Simulation summary

PET-OMat-S (machine-learned potential) run on CHf2N2Ti (P-3m1, No. 164) (remark: without LO-TO splitting) finished: top zone-centre optical mode = 619 cm^-1
EAM (force field) run on CoCuNi (I4mm, No. 107) (remark: without LO-TO splitting) finished: top zone-centre optical mode = 270 cm^-1
MACE-MPA-0 (machine-learned potential) run on ordered PbS0.5Se0.5 (Pmn2_1, No. 31) (remark: without LO-TO splitting) finished: top zone-centre optical mode = 203 cm^-1
PBE run on As2AuBa2Pt (P-6m2, No. 187) (remark: without LO-TO splitting) finished: top zone-centre optical mode = 166 cm^-1
PET-OMat-S (machine-learned potential) run on AsCs2PZr (Immm, No. 71) (remark: doubtful: it relaxed to a cell whose proportions differ from the given one's by over 8%; without LO-TO splitting) finished: top zone-centre optical mode = 261 cm^-1
SevenNet-0+D3(BJ) (machine-learned potential) run on AlInN3Sc (P3m1, No. 156) (remark: without LO-TO splitting) finished: top zone-centre optical mode = 634 cm^-1
PET-MAD-S 1.6 (machine-learned potential) run on C2N3Ti5 (C2/m, No. 12) (remark: without LO-TO splitting) finished: top zone-centre optical mode = 640 cm^-1
PET-OMat-S (machine-learned potential) run on MnCoS2 (P-3m1) (remark: without LO-TO splitting) finished: top zone-centre optical mode = 256 cm^-1
PBE run on PtCu6 (C2/m) (remark: without LO-TO splitting) finished: top zone-centre optical mode = 245 cm^-1
PBE run on GaIn2Sb3 (I-4m2, No. 119) (remark: without LO-TO splitting) finished: top zone-centre optical mode = 192 cm^-1
MEAM (force field) run on CoFe2Ni (I4/mmm, No. 139) (remark: doubtful: it relaxed to a cell whose proportions differ from the given one's by over 8%; without LO-TO splitting) finished: top zone-centre optical mode = 276 cm^-1
PET-OMat-S (machine-learned potential) run on RhAuPb4 (I422) (remark: without LO-TO splitting) finished: top zone-centre optical mode = 131 cm^-1
MACE-MPA-0 (machine-learned potential) run on Co2Cu3 (Immm, No. 71) (remark: without LO-TO splitting) finished: top zone-centre optical mode = 231 cm^-1
PET-MAD-S 1.6+D3(BJ) (machine-learned potential) run on InGaSeTe (P3m1) (remark: without LO-TO splitting) finished: top zone-centre optical mode = 258 cm^-1
PET-OMAD-S (machine-learned potential) run on C2Hf5N3 (R-3m, No. 166) (remark: without LO-TO splitting) finished: top zone-centre optical mode = 633 cm^-1
PET-OMAD-S (machine-learned potential) run on HfMoN2 (P-6m2) (remark: without LO-TO splitting) finished: top zone-centre optical mode = 560 cm^-1
r2SCAN+D3(BJ) run on GeN4SiSn (P2_1/m, No. 11) (remark: without LO-TO splitting) finished: top zone-centre optical mode = 993 cm^-1
PET-OMAD-S (machine-learned potential) run on SnGe2SeTe2 (P3m1) (remark: without LO-TO splitting) finished: top zone-centre optical mode = 162 cm^-1
EAM (force field) run on Co2CuPt (Pmmm, No. 47) (remark: without LO-TO splitting) finished: top zone-centre optical mode = 281 cm^-1
PET-OMat-S (machine-learned potential) run on AlC2V (P6_3mc, No. 186) (remark: without LO-TO splitting) finished: top zone-centre optical mode = 859 cm^-1
PBE run on CN2Nb2Ta (Imm2, No. 44) (remark: without LO-TO splitting) finished: top zone-centre optical mode = 717 cm^-1
PET-MAD-S 1.6 (machine-learned potential) run on Si6Ta2Ti (C222, No. 21) (remark: without LO-TO splitting) finished: top zone-centre optical mode = 386 cm^-1
LDA run on Na3Pb2 (Cmmm, No. 65) (remark: without LO-TO splitting) finished: top zone-centre optical mode = 165 cm^-1
PBE+D3(BJ) run on MgZnCl4 (C2/m) (remark: without LO-TO splitting) finished: top zone-centre optical mode = 326 cm^-1
PET-OMat-S (machine-learned potential) run on IrNiSi2 (Pmc2_1, No. 26) (remark: without LO-TO splitting) finished: top zone-centre optical mode = 418 cm^-1
EAM (force field) run on Al2CoNi (P2_1, No. 4) (remark: without LO-TO splitting) finished: top zone-centre optical mode = 416 cm^-1
LDA run on ordered In0.5Ga0.5S (R3m, No. 160) (remark: without LO-TO splitting) finished: top zone-centre optical mode = 332 cm^-1
PBEsol run on MoTaW2 (Cmm2, No. 35) (remark: without LO-TO splitting) finished: top zone-centre optical mode = 236 cm^-1
PET-OMAD-S (machine-learned potential) run on CdPbTe2 (R-3m, No. 166) (remark: without LO-TO splitting) finished: top zone-centre optical mode = 123 cm^-1
PET-OMAD-S (machine-learned potential) run on ordered Cd0.8Hg0.2S (I-4m2, No. 119) (remark: without LO-TO splitting) finished: top zone-centre optical mode = 285 cm^-1
EAM (force field) run on Ta2Mo (Fmmm) (remark: without LO-TO splitting) finished: top zone-centre optical mode = 208 cm^-1
PET-OMAD-S (machine-learned potential) run on C2TaY (R-3m, No. 166) (remark: without LO-TO splitting) finished: top zone-centre optical mode = 666 cm^-1